Computed values

Task: estimate the rev-vdW-DF2 result for CH3F* on Si-terminated ZrSi2(021) (c < a < b).
Answer: nearest-neighbour F_ads–Zr_surf distance 2.55 Å, length of the longest C-H bond within the adsorbed species 1.10 Å and C–F bond length in the adsorbate 1.43 Å